MgSe2O5 (magnesium diselenite) in C2/c, no. 15, under uniaxial strain of -1.2% in the [001] direction; DFT-PBEsol; longest distance from Mg to its first shell of neighbours 2.126 Å; mean transverse strain 0.242 %
Mg3O8Zn5 in Pm, no. 6, (001) biaxial strain, ε = +2%; DFT-PBE; longest distance from Mg to its first shell of neighbours 2.021 Å; strain normal to the (001) plane -2.827 %
MgCuZn in Imma, -1.6% biaxial strain in the (001) plane; DFT-PBEsol; longest distance from Mg to its first shell of neighbours 3.066 Å; strain normal to the (001) plane 1.185 %
Mg3O4Zn in Cmmm, no. 65, (001) biaxial strain, ε = -1.2%; DFT-PBEsol; longest distance from Mg to its first shell of neighbours 2.108 Å; strain normal to the (001) plane 0.676 %
GeMg2N4Sn in Pc, no. 7, under uniaxial strain of -1% in the [001] direction; DFT-PBEsol; longest distance from Mg to its first shell of neighbours 2.110 Å; mean transverse strain 0.287 %
MgO5Zn4 in Cm, no. 8, (100) biaxial strain, ε = -0.5%; DFT-r2SCAN; longest distance from Mg to its first shell of neighbours 1.960 Å; strain normal to the (100) plane 0.559 %
MgSiO3 in Cm, +0.75% biaxial strain in the (100) plane; DFT-PBEsol; longest distance from Mg to its first shell of neighbours 2.339 Å; strain normal to the (100) plane -1.651 %
MgCu2SiSe4 in Pmn21, -1.5% uniaxial strain along [100]; DFT-r2SCAN; longest distance from Mg to its first shell of neighbours 2.588 Å; mean transverse strain 0.481 %
GeMg2O6Si in Cc, no. 9, (010) biaxial strain, ε = +1.2%; DFT-PBEsol; longest distance from Mg to its first shell of neighbours 2.447 Å; strain normal to the (010) plane -0.953 %
MgPb in Pmma, no. 51, under uniaxial strain of +2% in the [010] direction; DFT-PBEsol (remark: doubtful); longest distance from Mg to its first shell of neighbours 3.817 Å
Cd2MgO4Sn in Amm2, no. 38, under uniaxial strain of -1% in the [010] direction; r2SCAN+D3(BJ); longest distance from Mg to its first shell of neighbours 2.040 Å; mean transverse strain 0.261 %
MgO3Zn2 in Cmc21, no. 36, under uniaxial strain of +0.8% in the [010] direction; DFT-PBE; longest distance from Mg to its first shell of neighbours 1.997 Å; mean transverse strain -0.276 %
MgSSeZn in Pmm2, no. 25; DFT-PBE; longest distance from Mg to its first shell of neighbours 2.564 Å
Mg2N4SiSn in C2, no. 5, under 4 GPa pressure; DFT-r2SCAN; longest distance from Mg to its first shell of neighbours 2.096 Å; change in volume -2.365 %